Calculated properties

copper niobium vanadium oxide (Cu$_2$NbVO$_6$) (R3, no. 146); AM05 (remark: doubtful); directionally averaged hole effective mass (harmonic mean): 2.966 m_0
perovskite caesium calcium hydride (Pm-3m, no. 221); vdW-DF; directionally averaged hole effective mass (harmonic mean): 1.060 m_0; Voigt–Reuss–Hill shear modulus: 19.25 GPa; E$_{Hill}$: 44.81 GPa; elastic stiffness c11: 44.97 GPa; elastic stiffness c12: 10.84 GPa; elastic stiffness c44: 20.87 GPa
rubidium potassium beryllium arsenide (Rb$_2$K$_2$BeAs$_2$) (R-3m, no. 166); PBEsol; directionally averaged hole effective mass (harmonic mean): 1.645 m_0; Voigt–Reuss–Hill shear modulus: 6.39 GPa; E$_{Hill}$: 16.96 GPa; elastic stiffness c11: 28.49 GPa; elastic stiffness c12: 10.25 GPa
Cs2ZnSnTe2Se2 (C2); GAM; directionally averaged hole effective mass (harmonic mean): 0.700 m_0; formation energy referenced to the I-42m phases of Cs$_2$ZnSnTe$_4$ and Cs$_2$ZnSnSe$_4$: 12.29 meV per atom